rMS-RPBEl predicts that AgAcSO₆ (space group P312) has a density of states within about 0.2 eV of the Fermi level of 0.871 states/eV per atom.